DFT results

crystal  space group  system  theory  remark  result
Mg3 O4 Zn1  Pm-3m  In-on-Mg substitution, 1/12 substitution  r2SCAN meta-GGA  doubtful  ΔE_sub 5.50 eV
BiSbTe2Se  R3m  sheet, 2 layers  DFT-LDA  -  energy of cleavage 0.36 J/m^2
PbMnI4  R-3m  Cl substituting for I (next to 3 Mn), 1 in 16  r²SCAN+rVV10  doubtful: it includes the strain energy of another functional's geometry  ΔE_sub -0.54 eV
Ge1 Ni2 Si1  Pmc2_1  -  GGA-PBE  -  formation enthalpy -0.35 eV per atom
Ga2 S1 Sb2 Se1 Te4  Imm2  -  GGA-PBEsol  -  formation enthalpy -0.10 eV per atom
BiSbTe3  R3m  sheet, 2 layers  PBE+D3  doubtful  ionization potential (IP) 4.96 eV
Al2 Ga1 In1 O6  R3  neutral Al-site vacancy (site 1 of 2), 40-atom simulation cell  LAK  -  total spin magnetic moment of the cell 3 μ_B; maximum spin magnetic moment on a single atom 0.427 μ_B
Al2 In2 N1 Sb3  Cmm2  -  MS2  -  theoretical energy band gap 0.00 eV
α-titanium nitride iodide  -  sheet, 1 layer thick  PBE+D3(BJ)  -  mean NN distance 2.275 Å; thickness between the outermost atoms 5.789 Å; cell length a 3.506 Å; cell length b 3.944 Å
Mo4 S5 Se3  P3m1  Bi-on-S substitution (site 5 of 5), 1/15 substitution  r²SCAN+rVV10  doubtful: the moment doesn't fit the electron count, so bands are partly filled on this k-mesh  total spin magnetic moment of the cell 0.875 μ_B; maximum spin magnetic moment on a single atom 0.227 μ_B
zinc blende SnSi  -  -  WC  -  Voigt–Reuss–Hill shear modulus 37.16 GPa; Young's modulus (Voigt–Reuss–Hill average) 92.13 GPa; enthalpy of mixing ΔH_mix with respect to pure Fd-3m silicon and Fd-3m tin 143.3 meV per atom; polycrystalline Poisson's ratio ν (Hill average) 0.240; longitudinal acoustic velocity (polycrystalline average) 4.935 km s⁻¹; shear sound speed (polycrystalline) 2.888 km s⁻¹
Al1 Au1 Ga1  R-3m  neutral Al-site vacancy, 24-atom simulation cell  GGA-PBEsol  -  average displacement of first-nearest-neighbor atoms away from the defect site 0.036 Å; maximum host-atom displacement 0.075 Å